| compound | space group | case | method | remark | formation energy [eV atom⁻¹] |
|---|---|---|---|---|---|
| CuPd7P2 | I4/mmm | - | r²SCAN+SOC | doubtful: it includes the strain energy of another functional's geometry | -0.38 |
| Nb3WNi4Ge4 | Pm | - | SevenNet-0 (machine-learned potential) | - | -0.42 |
| Cs2AgCuO4 | Amm2 | - | SevenNet-0 (machine-learned potential) | - | -0.87 |
| Ba3Ti2MnO9 | P-3m1 | - | PBEsol | - | -2.96 |
| Ag2KPSe4 | I-42m | - | MS0 | doubtful: it includes the strain energy of another functional's geometry | -0.41 |
| PtPdAgGa | P4mm | - | PET-OMAD-S (machine-learned potential) | - | -0.43 |
| Zr6C5 | C2/m | - | HSE06 | doubtful: it includes the strain energy of another functional's geometry | -1.00 |
| KPbP | P63mc | - | HSE06 | - | -0.32 |
| Ni6Sc2B | Fm-3m | - | LDA | doubtful: it includes the strain energy of another functional's geometry | -0.55 |
| CoTeBr | Pmmn | free-standing 2D crystal, 1 layer | rVV10 | - | -0.27 |
| X1-lanthanum monosilicate | - | - | HSE06 | - | -3.47 |
| K2Hg2SO3Cl4 | P21/m | - | HSE06 | - | -1.33 |
| MoW2TaN4 | P-6m2 | - | vdW-DF2 | doubtful: it includes the strain energy of another functional's geometry | -0.29 |
| CuBi | Pmma | - | PET-MAD-S 1.6 (machine-learned potential) | doubtful: it includes the strain energy of another functional's geometry | 0.09 |
| Pt4SnGe3Se4 | P1 | - | rMS-RPBEl | doubtful: it includes the strain energy of another functional's geometry | -0.51 |
| CaPdBi | F-43m | - | MS-PBEl | doubtful: it includes the strain energy of another functional's geometry | -0.71 |